Simulation summary

Ca₃Rh₂As₃ (space group No. 63) by r²SCAN => Rh 4d PDOS per atom integrated over occupied states 8.5, rhodium 4d band centre (filled states only, Fermi level at zero) -2.49 eV, As 4s PDOS per atom integrated over occupied states 1.7, arsenic 4s band centre (filled states only, Fermi level at zero) -11.33 eV, As 4p PDOS per atom integrated over occupied states 4.1, arsenic 4p band centre (filled states only, Fermi level at zero) -3.40 eV
Pt2Ge (space group Pnma) by r²SCAN => resistivity × MFP, worst axis 21.6 ×10⁻¹⁶ Ω m²
LiFe(PO4)(OH) (space group P-1) by r2SCAN+U => average Bader volume of Li 3.1 Å³, average Bader volume of Fe 7.5 Å³, average Bader volume of H 1.8 Å³, average Bader volume of P 2.7 Å³, average Bader volume of O 14.5 Å³
Ba₅Ga₂Ge₇ (space group No. 12) by r²SCAN => resistivity × MFP, worst axis 84.0 ×10⁻¹⁶ Ω m²